Calculated properties

At the r2SCAN level, PbZrO3 [R-3c] (+4.5% shear strain between [1-100] and [0001]) shows a calculated lowest direct bandgap of 2.890 eV.
According to HSE06+D3, C10H8Br2F2Sb2Pt [P-1] has a calculated lowest direct bandgap of 0.956 eV.